Calculated properties

Within hybrid DFT (HSE06), a (101)-oriented surface of tetragonal ScSnTe in P4/nmm (11.1 Å film) (remark: doubtful) is found to have a density of states within about 0.2 eV of the Fermi level of 0.149 states/eV per atom. A neutral Al vacancy (site 1 of 4) in Ga4Al4As7Sb in Cm (32-atom cell) was studied in DFT (LDA), where its computed widest gap near the Fermi level equals 0.520 eV and its computed gap between filled and empty levels equals 0.000 eV. Within PBEsol+DMFT, PtNi3 in R-3m is found to have a largest lasting moment of a d shell in the paramagnet of 0.329 μB, a largest instantaneous moment of a d shell of 1.057 μB and a mass enhancement of the quasiparticles of 2.003. monoclinic NbMo2S5Se in Cm was studied in PET-OMAD-S (machine-learned potential) (remark: doubtful: it includes the strain energy of another functional's geometry), where its formation energy equals -1.00 eV per atom. tetragonal CoAgCu4 in P4mm was studied in EAM (force field), where its lowest optical phonon at the zone centre (negative if imaginary) equals 67.59 cm⁻¹. Within DFT-PBEsol, a gallium-for-indium substitution in tetragonal Ag2InBSe4 in I-4 (1 in 4) is found to have a substitution energy of -0.16 eV. Within hybrid DFT (HSE06), a (010)-oriented surface of alpha-RhBi2 (3.4 Å film) is found to have a work function of 4.38 eV. hexagonal LaPdAs in P63/mmc was studied in DFT (r2SCAN), where its density of states within about 0.2 eV of the Fermi level equals 0.298 states/eV per atom. Within hybrid DFT (HSE06), a neutral aluminum vacancy (next to 2 Ag, 4 Al, 1 Co and 3 Ru) in monoclinic Ru3CoAgAl5 in Cm (30-atom cell) is found to have a density of states within about 0.4 eV of the Fermi level of 0.237 states/eV per atom, a spin polarisation near the Fermi level of -5.51 %, a net spin moment of the cell of 8.746 μB and a largest spin moment on one atom of 2.483 μB. Within DFT (LDA), a (010)-oriented surface of monoclinic MgZn2Te3 in Cc (13.2 Å film) is found to have an ionization potential of 5.44 eV. Within r2SCAN+D3(BJ)-ATM+SOC, Si substituting for Sb in Hf5CuSb3 in P63/mcm (1 in 12) is found to have a density of states within about 0.4 eV of the Fermi level of 0.519 states/eV per atom. Within SevenNet-0 (machine-learned potential), BiGaO3 in Pcca is found to have a volume of 14.5 Å³ per atom. A zinc-for-aluminum substitution in tetragonal ScW2Al4 in I4/mmm (1 in 16) was studied in DFT (r2SCAN), where its substitution energy equals 0.44 eV. O substituting for B (site 1 of 5) in MgB7 in C2/m (1 in 56) was studied in r2SCAN+D3(BJ)-ATM, where its net spin moment of the cell equals 1 μB and its largest spin moment on one atom equals 0.105 μB. Within DFT (r2SCAN), monoclinic NaAuPbSe2 in P2/c is found to have a volume of 27.6 Å³ per atom. The (110) surface of Y8IrZn2 in C2/m (9.6 Å film) was studied in N12, where its density of states within about 0.2 eV of the Fermi level equals 1.260 states/eV per atom. orthorhombic BaScAuS3 in Cmcm was studied in HISS, where its computed smallest direct gap equals 2.481 eV and its hole mass (harmonic mean over directions) equals 0.653 m_e. Within DFT-PBEsol, an arsenic-for-cobalt substitution in tetragonal Ta2Co in I4/mcm (1 in 8) is found to have a substitution energy of -0.75 eV. Within DFT-PBEsol, the (100) surface of Pt4Cu3Al in C2/m (5.9 Å film) is found to have a surface energy of 2.14 J/m². A (010)-oriented surface of monoclinic Sr2Bi2O2Se3 in C2/m (8.1 Å film) was studied in HSE12, where its electron affinity equals 2.54 eV. Within HISS, monoclinic ordered Sn0.5Ge0.5 in P21 is found to have a computed smallest direct gap of 0.756 eV. Within DFT-PBEsol, a zinc-for-germanium substitution in cubic Fe3Ge in Pm-3m (1 in 8) is found to have a density of states within about 0.4 eV of the Fermi level of 0.799 states/eV per atom, a spin polarisation near the Fermi level of -47.99 %, a net spin moment of the cell of 51.6 μB and a largest spin moment on one atom of 2.235 μB. Within rVV10, an atomically thin sheet of monoclinic Bi2Sb4STe8 in Cm (2 layers) is found to have a cleavage energy of 0.42 J/m². Within r2SCAN+rVV10, a neutral scandium vacancy in monoclinic ScBi3O6 in P21/c (40-atom cell, from the pure elements) is found to have a formation energy of 10.71 eV. Ba3CaSn2Sb4 in C2 was studied in v2-sregTM, where its density of states within about 0.4 eV of the Fermi level equals 0.417 states/eV per atom. IrF4 in Fdd2 was studied in DFT-PBEsol, where its formation energy equals -1.36 eV per atom. Within hybrid DFT (HSE06), a (010)-oriented surface of orthorhombic Sn3Si6C in Imm2 (5.9 Å film) is found to have a density of states within about 0.2 eV of the Fermi level of 0.193 states/eV per atom. Within DFT (r2SCAN), a neutral cadmium vacancy (site 1 of 6) in trigonal Cd6S4SeTe in P3m1 (36-atom cell, from the pure elements) is found to have a formation energy of 4.11 eV. HgZn2S3 in Cmc21 was studied in HSE12, where its computed band gap equals 2.16 eV. Within HISS, monoclinic Pd6CuAg3Sb2 in Cm is found to have a computed band gap of 0.00 eV. Within DFT (r2SCAN), a gold-for-copper substitution in tetragonal Ag2CuPTe4 in I-4 (1 in 4) is found to have a lattice constant a of 6.324 Å, a lattice constant c of 11.65 Å, a mean distance from the doped site to its 4 nearest neighbours of 2.698 Å and a change in volume per atom of 1.394 %. Within TM, neutral antisite selenium on the sulfur sublattice (site 1 of 4) in rhombohedral ordered CdS0.5Se0.5 in R3m (48-atom cell, from the pure elements) (remark: doubtful: it includes the strain energy of another functional's geometry) is found to have a formation energy of 0.12 eV.